DFT results

With HSE06 on r2SCAN geometries, we obtain for an O atom (bonded to 2 In and 1 Ga; 3.12 Å from the defect) at interstitial H (charge -1; as a hydroxyl; nearest metals Ga at 2.3 Å, Ga at 2.8 Å, In at 2.9 Å, Zn at 2.9 Å and In at 3.3 Å) in amorphous oxide with a metal composition of In:Ga:Zn = 2:2:1 (remark: such values missed their lab check; a learned potential made the glass; metals trap two of the electrons, and in HSE06 such forms are almost never as stable as charge +1; includes a lasting rearrangement of the glass) a quadrupole coupling C_Q of ¹⁷O of 4.26 MHz.
With LAK on r2SCAN geometries, we obtain for an O atom (bonded to 3 In and 1 Zn; 3.41 Å from the defect) at an O vacancy (charge +2; the missing O was bonded to 4 In; nearest metals In at 1.8 Å, In at 2.3 Å, In at 2.7 Å, In at 2.7 Å and In at 3.4 Å) in amorphous In-Zn-O with In:Zn = 1:1 (remark: such values missed their lab check; a learned potential made the glass; the structure isn't a minimum in HSE06; includes a lasting rearrangement of the glass) a quadrupole coupling C_Q of ¹⁷O of -4.08 MHz.
With r2SCAN, we obtain for an O atom (bonded to 3 Ga; 2.52 Å from the defect) at an O vacancy (charge 0; the missing O was bonded to 1 Ga and 2 Zn; nearest metals Ga at 1.5 Å, Zn at 1.5 Å, Zn at 2.2 Å, Ga at 3.2 Å and Ga at 3.6 Å) in a-InGaZnO4 (remark: such values missed their lab check; a learned potential made the glass) a quadrupole coupling C_Q of ¹⁷O of 3.91 MHz and a field-gradient asymmetry η of 0.28.
With r2SCAN, we obtain for an O atom (bonded to 1 In, 1 Ga and 1 Zn; 1.69 Å from the defect) at interstitial H (charge -1; as a hydroxyl; nearest metals Zn at 2.4 Å, In at 2.7 Å, Ga at 2.7 Å, Zn at 2.7 Å and In at 2.8 Å) in amorphous In-Ga-Zn oxide (In:Ga:Zn = 1:3:2) (remark: such values missed their lab check; a learned potential made the glass; metals trap two of the electrons, and in HSE06 such forms are almost never as stable as charge +1; includes a lasting rearrangement of the glass; the sign means little, as η is near 1) a quadrupole coupling C_Q of ¹⁷O of 4.26 MHz and a field-gradient asymmetry η of 0.92.
With HSE06 on r2SCAN geometries, we obtain for an O atom (bonded to 2 Ga and 1 Zn; 3.13 Å from the defect) at an O vacancy (charge 0; the missing O was bonded to 2 Ga and 1 Zn; nearest metals Ga at 1.6 Å, Ga at 1.6 Å, Zn at 2.4 Å, Zn at 3.2 Å and Zn at 3.6 Å) in amorphous oxide with a metal composition of In:Ga:Zn = 1:1:2 (remark: such values missed their lab check; a learned potential made the glass) a quadrupole coupling C_Q of ¹⁷O of 6.01 MHz.
With LAK on r2SCAN geometries, we obtain for an O atom (bonded to 4 In; 2.59 Å from the defect) at an O vacancy (charge 0; the missing O was bonded to 2 In and 2 Zn; nearest metals In at 2.1 Å, Zn at 2.1 Å, Zn at 2.6 Å, In at 3.2 Å and In at 3.5 Å) in amorphous oxide with a metal composition of In:Ga:Zn = 4:2:3 (remark: such values missed their lab check; a learned potential made the glass; it may ionize in a larger cell; includes a lasting rearrangement of the glass) a quadrupole coupling C_Q of ¹⁷O of -3.33 MHz.
With LAK on r2SCAN geometries, we obtain for an O atom (bonded to 2 In and 1 Ga; 2.81 Å from the defect) at interstitial H (charge +1; as a hydroxyl; nearest metals Ga at 2.4 Å, Ga at 2.5 Å, In at 2.5 Å, In at 2.6 Å and Ga at 3.1 Å) in amorphous In-Ga-O with In:Ga = 1:1 (remark: such values missed their lab check; a learned potential made the glass) a quadrupole coupling C_Q of ¹⁷O of 4.27 MHz.
Calculations on an O atom (bonded to 2 In and 1 Ga at 1.87 to 2.16 Å) in amorphous In-Ga-Zn oxide (In:Ga:Zn = 2:1:1) (defect-free, quenched sample 5) with LAK on r2SCAN geometries (remark: such values missed their lab check; a learned potential made the glass) yield a quadrupole coupling C_Q of ¹⁷O of 4.18 MHz.
With LAK on r2SCAN geometries, we obtain for an O atom (bonded to 3 In; 1.92 Å from the defect) at interstitial H (charge -1; as a hydroxyl; nearest metals Ga at 2.4 Å, In at 2.8 Å, In at 3.0 Å, In at 3.1 Å and In at 3.1 Å) in amorphous oxide with a metal composition of In:Ga:Zn = 10:1:1 (remark: such values missed their lab check; a learned potential made the glass; metals trap two of the electrons, and in HSE06 such forms are almost never as stable as charge +1; includes a lasting rearrangement of the glass) a quadrupole coupling C_Q of ¹⁷O of 3.41 MHz.
Calculations on an O atom (bonded to 3 Ga; to 4 Ga without the defect; 2.56 Å from the defect) at an O vacancy (charge +2; the missing O was bonded to 2 In and 1 Ga; nearest metals Ga at 2.2 Å, In at 2.5 Å, In at 2.6 Å, Ga at 3.1 Å and In at 3.4 Å) in amorphous oxide with a metal composition of In:Ga:Zn = 1:4:1 with HSE06 on r2SCAN geometries (remark: such values missed their lab check; a learned potential made the glass) yield a quadrupole coupling C_Q of ¹⁷O of 5.45 MHz.
Calculations on an O atom (bonded to 1 In and 2 Zn; 2.97 Å from the defect) at interstitial H (charge +1; as a hydroxyl; nearest metals In at 2.7 Å, Ga at 2.7 Å, In at 2.7 Å, In at 2.8 Å and In at 2.9 Å) in amorphous oxide with a metal composition of In:Ga:Zn = 4:1:1 with r2SCAN (remark: such values missed their lab check; a learned potential made the glass; the sign means little, as η is near 1) yield a quadrupole coupling C_Q of ¹⁷O of -4.03 MHz and a field-gradient asymmetry η of 0.92.
Calculations on an O atom (bonded to 2 Ga and 1 Zn; 2.53 Å from the defect) at interstitial H (charge -1; as H on metal; nearest metals In at 1.8 Å, Ga at 2.2 Å, Ga at 2.7 Å, Zn at 3.1 Å and In at 3.1 Å) in amorphous oxide with a metal composition of In:Ga:Zn = 1:2:1 with r2SCAN (remark: such values missed their lab check; a learned potential made the glass; usually not the lowest form at this charge) yield a quadrupole coupling C_Q of ¹⁷O of 5.76 MHz and a field-gradient asymmetry η of 0.15.
Calculations on an O atom (neighbours Ga at 1.81 Å (which has 4 O), In at 2.01 Å (4 O), Zn at 2.02 Å (4 O); 1.88 Å from the defect) at an O vacancy (charge +2; the missing O was bonded to 2 In, 1 Ga and 1 Zn; nearest metals Ga at 2.1 Å, Zn at 2.4 Å, In at 2.4 Å, In at 2.6 Å and Ga at 3.2 Å) in amorphous oxide with a metal composition of In:Ga:Zn = 2:1:2 with r2SCAN (remark: such values missed their lab check; a learned potential made the glass) yield a quadrupole coupling C_Q of ¹⁷O of 5.22 MHz and a field-gradient asymmetry η of 0.30.
With HSE06 on r2SCAN geometries, we obtain for an O atom (bonded to 2 In and 2 Zn; 3.45 Å from the defect) at interstitial H (charge -1; as a hydroxyl; nearest metals Ga at 2.4 Å, Zn at 2.7 Å, Ga at 2.8 Å, Zn at 2.8 Å and Zn at 3.0 Å) in amorphous In-Ga-Zn oxide (In:Ga:Zn = 3:1:1) (remark: such values missed their lab check; a learned potential made the glass; it may ionize in a larger cell; metals trap two of the electrons, and in HSE06 such forms are almost never as stable as charge +1; includes a lasting rearrangement of the glass) a quadrupole coupling C_Q of ¹⁷O of -1.52 MHz.
With r2SCAN with semicore states, we obtain for an O atom (bonded to 4 In at 2.16 to 2.32 Å) in amorphous In-Zn-O with In:Zn = 2:1 (defect-free, quenched sample 1) (remark: such values missed their lab check; a learned potential made the glass) a quadrupole coupling C_Q of ¹⁷O of -1.95 MHz.
With r2SCAN with semicore states, we obtain for an O atom (bonded to 2 In and 2 Zn at 1.96 to 2.26 Å) in amorphous In-Zn-O with In:Zn = 1:2 (defect-free, quenched sample 2) (remark: such values missed their lab check; a learned potential made the glass) a quadrupole coupling C_Q of ¹⁷O of -3.07 MHz.
Calculations on an O atom (bonded to 3 In; 2.67 Å from the defect) at interstitial H (charge +1; as a hydroxyl; nearest metals In at 2.5 Å, In at 2.7 Å, In at 2.7 Å, In at 2.9 Å and In at 3.2 Å) in amorphous In-Ga-O with In:Ga = 3:1 with HSE06 on r2SCAN geometries (remark: such values missed their lab check; a learned potential made the glass) yield a quadrupole coupling C_Q of ¹⁷O of 4.39 MHz.